Computed values

Crystal; Symmetry; System; Functional; Remark; Result; experiment
BeLi2SiTe4; I-4, no. 82; Al incorporated on the Be sublattice, 1 in 4; BEEF-vdW; -; "calculated widest gap in the density of states around E_F 1.376 eV; calculated electronic gap between occupied and empty levels 0.000 eV"; -
Al5MgSc4; P4/mmm, no. 123; (101) surface plane, 9.3 Å film; PBEsol; -; DOS within ~0.2 eV of E_F 0.899 states/eV per atom; -
Pt2NiAl4; R-3m; (10-10) surface, 6.0 Å film; HISS; doubtful: it includes the strain energy of another functional's geometry; surface energy 1.83 J/m²; -
RhCo8S8; I4/mmm; N substituting for S (5-fold site), 1 in 16; PBEsol; -; energy of substitution 2.53 eV; -
MnRhNiGa; F-43m; (110) surface, 6.2 Å film; r2SCAN; -; net spin moment 1.19 μB per atom; -
SiTaW; Ima2, no. 46; (010) surface plane, 12.0 Å film; PBEsol; -; DOS within ~0.2 eV of E_F 0.735 states/eV per atom; -
BaCu2Si; Pmmn, no. 59; neutral Cu self-interstitial, 32-atom cell, from the pure elements; PET-MAD-S 1.6 (machine-learned potential); -; energy of formation 1.35 eV; -
GeP2Zr4; P21/m, no. 11; neutral Zr on the Ge site, 28-atom cell, from the pure elements; HSE06; doubtful: it includes the strain energy of another functional's geometry; energy of formation 3.82 eV; -
Ag17Cu3; P1; -; r2SCAN; -; "lattice constant a 6.398 Å; cell length b 7.538 Å; c lattice constant 7.562 Å"; -
Hf2NbGe; P4/mmm; (110) surface, 4.9 Å film; vdW-DF3-opt2; -; workfunction 4.59 eV; -
Fe5GaTi4; P4/mmm, no. 123; (101) surface plane, 5.7 Å film; r²SCAN+rVV10; doubtful; "DOS within ~0.2 eV of E_F 0.570 states/eV per atom; near-E_F spin polarization -14.68 %; largest on-site spin moment 3.004 Bohr magnetons"; -
F6Rb3Rh; P-3m1, no. 164; -; SevenNet-0 (machine-learned potential); -; bulk modulus B_0 13 GPa; -
silver thioarsenate; Pmn21, no. 31; Zn incorporated on the As sublattice, 1 in 4; PBEsol; -; energy of substitution 0.53 eV; -
CGaMnMo; P63mc, no. 186; neutral Mo vacancy defect, 32-atom cell; PBEsol; -; "DOS within ~0.4 eV of E_F 0.544 states/eV per atom; near-E_F spin polarization -12.63 %; total magnetic moment per cell 15.06 Bohr magnetons; largest on-site spin moment 1.871 Bohr magnetons"; -
BaNi2P3; P21/c, no. 14; -; WC; -; DOS within ~0.4 eV of E_F 0.321 states/eV per atom; -
TiCoAl; I4mm; (100) surface, 5.6 Å film; HISS; -; "DOS within ~0.2 eV of E_F 0.344 states/eV per atom; near-E_F spin polarization 31.94 %; largest on-site spin moment 1.795 Bohr magnetons"; -
PtVMoSe6; -; neutral Mo-on-Se antisite (next to 2 Mo and 1 Pt) in a sheet, 27-atom cell, from the pure elements; MS-PBEl; doubtful: it includes the strain energy of another functional's geometry; energy of formation 3.62 eV; -
Co3Cu; R-3m, no. 166; (11-20) surface plane, 4.9 Å film; r2SCAN; doubtful; near-E_F spin polarization -49.85 %; -
CuHfNS; R-3m; -; PBEsol; -; conduction-band effective mass 0.79 m_0; -
Cu2ZnGeTe4; I-4; Ca substituting for Cu (site 2 of 2), 1 in 8; HSE06; doubtful; calculated widest gap in the density of states around E_F 0.296 eV; -
Mo2Ta5; -; thin film exposing the (0001) face, about 13 Å thick ({111} on the underlying cubic axes), with W for the outermost Ta; vdW-DF-C09; -; DOS within ~0.2 eV of E_F 0.908 states/eV per atom; -
MoNbW2; Immm, no. 71; -; PBEsol; -; V/N 16.0 Å³/atom; -
Bi2O6Sr; P-31m, no. 162; Ru incorporated on the Bi sublattice, 25% Ru; HSE06; -; "calculated widest gap in the density of states around E_F 1.559 eV; calculated electronic gap between occupied and empty levels 1.559 eV; total magnetic moment per cell 3 Bohr magnetons"; undoped Bi2O6Sr (P-31m): optical gap 1.93 eV (diffuse reflectance)
Rb3LaCl6; C2/m; (010) surface, 16.0 Å film; PBEsol; -; surface energy 0.11 J/m²; -